Simulation summary

According to r2SCAN+rVV10, wurtzite ZnO with Ga on 8.33% of the cation sites and compensating vacancies on 4.17% of the cation sites (stress-free, one quasi-random Zn42Ga4O48 cell) (remark: the same calculation in HSE06 missed its lab check) has a calculated electronic band gap (counting any defect levels) of 1.05 eV. According to CCSD(T)//ωB97X-D3(BJ), dissociative electron ionisation of isolated BCl(NH₂) (products: BCl, NH₂⁺, 2 e⁻) (remark: not checked against measurements) has a thermodynamic energy threshold E_thr at 0 K of 15.02 eV. According to PBE0-D3(BJ)//ωB97X-D3(BJ), CH₂⁻ formation by electron attachment to gas-phase CH₂F with loss of a neutral fluorine atom (remark: not checked against measurements) has a thermodynamic energy threshold E_thr at 0 K of 4.57 eV. According to r2SCAN+rVV10, a gain peak (mostly the O-H stretch of hydrogen-bonded OH bonded to Si) in the infrared difference spectrum (after less before, reacting groups only, field normal to the surface, 20 cm-1 line width) of the step O-H* + Hf(NEtMe)4 → O-Hf(NEtMe)3* + HNEtMe on alpha-cristobalite SiO₂ (101) surface carrying 4.9 × 10¹⁴ single silanols/cm² (A_cell = 1.6 nm²) (remark: not checked against measurements; the product may have lower forms) has a gain in integrated IR intensity per cell, taken as that of one line of matching height of 590 km/mol. At the a collision-limit estimate on r2SCAN-D4//PBE0-D3(BJ) level, the gas-phase reaction [Mo(OMe)4]2 → 2 Mo(OMe)4 (remark: not checked against measurements; a ground state's spin is unsure) shows an upper-limit estimate of log10(k∞ / s⁻¹) at T = 200 °C of -0.3, an upper-limit estimate of log10(k∞ / s⁻¹) at T = 300 °C of 3.0 and an upper-limit estimate of log10(k∞ / s⁻¹) at T = 400 °C of 5.2. According to r2SCAN-D4//ωB97X-D3(BJ), gaseous Si(SiMe3)F3 (name: trifluoro(trimethylsilyl)silane) (remark: not checked against measurements; the ion is at best metastable; a dipole-bound anion wouldn't show in this basis) has an electron affinity (adiabatic) of -0.32 eV. At the optB88-vdW//r2SCAN+rVV10 level, the reaction [C4H10O3P]* + Ru(PhEt)(Et-chd) → [C4H10O3P]Ru(PhEt)* + Et-chd (Ru(PhEt)(Et-chd) = (1-ethyl-1,4-cyclohexadiene)(ethylbenzene)ruthenium) at a full inhibitor layer of butylphosphonic acid (bound by BuPO3H2 → PC4H10O3* + ½ H2; 5.6 per nm²), less one molecule per cell, on bare TiN(100) (1.78 nm² cell) (remark: not checked against measurements; from a constrained structure, not a true saddle) shows a ΔE‡ relative to the separated reactants of 4.93 eV. At the transition-state theory on r2SCAN+rVV10 (no better than guessing on published processes) level, the initial uptake of tricarbonyl(trimethylenemethane)ruthenium after the inhibitor 1-hexyne (100 Pa; a full layer wherever it stays) on bare Ru(0001) vs. methylated a-SiO₂ as a SiOCH model (2.8 nm⁻² Si-CH₃, 1.4 nm⁻² OH) (p_precursor = 10 Pa) (remark: this method missed its lab check on sticking probabilities; first steps on ideal surfaces, not a film's selectivity; one patch of a glass that a learned potential made; the slab may have a lower form; this approach missed its lab check on selectivity; uptake on Ru(0001) may be too low; uptake on SiOCH may be too low) shows a log10(R_Ru(0001)/R_SiOCH) for uptake at 150 °C of -85.3. At the scalar-relativistic PBE0 level, an isolated pair of neutral F and I atoms (lowest electronic state found, classical scattering by the repulsive part of the potential, by centre-of-mass energy) (remark: not checked against measurements) shows a momentum-transfer cross section at 100 eV of 3.24 Å², a momentum-transfer cross section at 300 eV of 2.00 Å², a momentum-transfer cross section at 1000 eV of 0.978 Å² and a momentum-transfer cross section at 3000 eV of 0.455 Å². At the r2SCAN with semicore states level, an O atom (bonded to 2 Ga and 1 Zn at 1.85 to 2.06 Å) in a-In–Ga–Zn–O with cation ratio In:Ga:Zn = 2:1:1 (melt-quench model no. 1, without defects) (remark: such values missed their lab check; a learned potential made the glass) shows a ¹⁷O quadrupole coupling constant (C_Q) of 4.48 MHz. According to optB88-vdW//rev-vdW-DF2, splitting of chemisorbed CCCHCCF₂ into adsorbed CCCHCCF and a fluorine adatom on Al-terminated θ-CuAl₂(001) (remark: not checked against measurements) has a ΔE_rxn (species adsorbed separately) of -2.08 eV. At the rev-vdW-DF2 level, TaI₃ adsorbed on the (10-12) facet of TaSi₂ with Si as the terminating layer (remark: the surface itself rearranges) shows a shortest interfacial Ta–Si bond, adsorbate Ta to surface Si of 2.57 angstrom, a shortest bond from adsorbate Ta to surface Ta of 2.94 angstrom, a shortest interfacial I–Ta bond, adsorbate I to surface Ta of 2.93 angstrom and a longest intra-adsorbate Ta-I bond length of 2.88 angstrom. At the HSE06 on r2SCAN+rVV10 geometries level, a free-standing slab model of the anatase (I41/amd) TiO₂ (112) surface containing 6 cation layers (surface loading of 1 HCl for every 29 Å² of each face) (remark: not checked against measurements) shows a surface formation energy (mean of both faces, relative to the crystal and free HCl at 0 K) of 0.32 J/m2 and a mean HCl uptake energy per molecule, relative to the adsorbate-free film (negative if downhill) of -1.003 eV. At the r2SCAN molecular dynamics level, a recoiling C atom in SiC (space group F-43m) (bonded to 4 Si, 184-atom cell at 0 K, kicked about 3° off [-1-1-1], 3° from pointing at a bonded neighbour, on a line that passes 0.1 Å from the Si atom 1.9 Å ahead, one trajectory after a recoil of 46.9 eV) shows a PKA displacement magnitude Δr(t = 24.18 fs) of 1.43 angstrom, a PKA displacement magnitude Δr(t = 36.8 fs) of 2.03 angstrom, a PKA displacement magnitude Δr(t = 54.84 fs) of 1.84 angstrom, a PKA displacement magnitude Δr(t = 81.18 fs) of 1.78 angstrom, a PKA displacement magnitude Δr(t = 120.77 fs) of 0.44 angstrom and a PKA displacement magnitude Δr(t = 182.19 fs) of 0.22 angstrom. At the r2SCAN+rVV10 level, lanthanum-doped wurtzite Al₀.₇₅Sc₀.₂₅N (8.33% of cation sites) ((0001) thin film under 0% biaxial strain, one quasirandom Al₃₂Sc₁₂La₄N₄₈ supercell) (remark: not checked against measurements) shows a static relative permittivity εr normal to c at constant strain of 10.83 and a static dielectric constant along c at fixed strain of 14.72. At the r2SCAN+rVV10 level, a surface O atom (bonded to H and Hf; accepting an H bond from O; level with the surface's top heavy atom; one of 3 alike) of hydroxylated monoclinic HfO2(-111), with 2.3 terminal OH and 2.3 bridging OH per nm² shows an internuclear distance of the oxygen-hydrogen bond of 0.96 angstrom, an internuclear distance of the oxygen-hafnium bond of 2.03 angstrom and a d(H···A) of the H-bond accepted from O of 1.74 angstrom. At the PBEsol level, interstitial Si in cubic Y2O3 (space group Ia-3) (in the lowest form on its migration path) (remark: not checked against measurements) shows a minimum principal component of the elastic dipole tensor, charge state +4, Fermi level at the valence band maximum (positive for expansion) of 18.2 eV, a middle principal elastic dipole moment at charge +4, Fermi level at VBM (sign convention: positive expands the crystal) of 19.8 eV and a largest eigenvalue of the defect force-dipole tensor at charge +4, with the Fermi level at the valence band edge (positive when the defect expands the lattice) of 22.4 eV. At the scalar-relativistic r2SCAN level, an isolated pair of neutral Mg and Cr atoms (lowest electronic state found, spin-unrestricted) shows a mean-square total spin ⟨S²⟩ at a distance of 1.6 Å of 12.02, a mean-square total spin ⟨S²⟩ at a distance of 1.8 Å of 12.02, a mean-square total spin ⟨S²⟩ at a distance of 2 Å of 12.02, a mean-square total spin ⟨S²⟩ at a distance of 2.2 Å of 12.02, a mean-square total spin ⟨S²⟩ at a distance of 2.4 Å of 12.02 and a mean-square total spin ⟨S²⟩ at a distance of 2.6 Å of 12.03. At the detailed balance with unit sticking on RPBE//rev-vdW-DF2 level, H2O adsorbed on Si-terminated IrSi(011) (axes b < a < c) (remark: the same calculation in rev-vdW-DF2 missed its lab check on binding energies) shows a log₁₀ of the desorption rate coefficient in s⁻¹ at 200 °C of 12.7, a log₁₀ of the desorption rate coefficient in s⁻¹ at 300 °C of 13.1 and a log₁₀ of the desorption rate coefficient in s⁻¹ at 400 °C of 13.4. At the ωB97M-V//ωB97X-D3(BJ) level, gaseous Ni(CO)(CNMe) (name: carbonyl(methyl isocyanide)nickel) (remark: not checked against measurements) shows an electron affinity (adiabatic) of 0.28 eV and a negative-ion vertical detachment energy of 0.89 eV. At the r2SCAN+rVV10 level, HfCl4 adsorbed on a full inhibitor layer of acetic acid (bound by AcOH → C2H3O2* + ½ H2; 7.2 per nm²) on clean (111) surface of platinum (slab cell with a surface area of 1.67 nm²) (remark: not checked against measurements) shows an adsorption energy of the intact molecule, negative when bound of -0.36 eV. According to r2SCAN, F occupying the oxygen site in amorphous 1:3:2 In-Ga-Zn oxide (charge -1, as a fluoride ion, with two electrons trapped near it, with F bonded to Ga at 1.90 Å, Ga at 2.16 Å, Ga at 2.17 Å) (remark: a learned potential made the glass; in a larger cell the conduction band may take its electrons) has a highest harmonic frequency from a partial Hessian of the defect atoms only of 441 cm-1 and a QTAIM charge of that F atom of -0.80 e. According to HSE06 + one-dimensional multiphonon theory, the (Va_Ga–Mn_Ga) defect complex in gallium mononitride (total magnetic moment 1 μB for q = +2 and 2 μB for q = +1) (remark: the spin is unsure; may be a broken-symmetry spin state; the carrier changes its orbital on the way; such values missed their lab check badly, and real capture can be far faster) has a hole trapping cross-section at room temperature, direct multiphonon mechanism, trap charge +1 before capture of 2e-17 cm², a hole trapping cross-section at 150 K, direct multiphonon mechanism, trap charge +1 before capture of 5.1e-18 cm², a hole trapping cross-section at 450 K, direct multiphonon mechanism, trap charge +1 before capture of 3.4e-17 cm², a hole capture coefficient Cp at room temperature by direct multiphonon capture, initial charge state +1 of 2e-10 cm³/s and an apparent activation energy Eσ for hole capture at charge +1, from the cross-section near 300 K of 0.04 eV. According to optB88-vdW//PBE0-D3(BJ), the gas-phase reaction Al(CH3CH(CH2)CH3)2(CH2CHCH2) → Al(CH3CH(CH2)CH3)(CH2CHCH2) + CH3CH(CH2)CH3 (remark: not checked against measurements) has an enthalpy change for the reaction at 298 K of 292.7 kJ mol⁻¹.